First-principles data

Q: What does DFT-r2SCAN give for magnesium cadmium zinc sulfide (MgCdZn2S4) [I-42m]?
A: The a is 5.551 Å and the length of lattice vector c is 11.26 Å.

Task: estimate the DFT-PBEsol result for phosphorus-site arsenic (site 3 of 3) in lanthanum palladium silver phosphide (La2Pd3AgP4) [P-4m2] (25% As).
Answer: density of electronic states g(E) within roughly 0.4 eV on either side of the Fermi level 0.343 states/eV per atom